reaction Ni(CH2CHCH2)Cp(g) + 1/3 HCHO(g) → Ni(s) + 5/3 CpH(g) + 1/3 H2O(g) by optB88-vdW//rev-vdW-DF2 (remark: this method missed its lab check, putting depositions too far uphill) => ΔE_elec of reaction -0.60 eV, ΔrG at 200 °C, pi = 1 bar for every gas -1.04 eV, ΔrG at 300 °C, pi = 1 bar for every gas -1.12 eV, ΔrG at 400 °C, pi = 1 bar for every gas -1.21 eV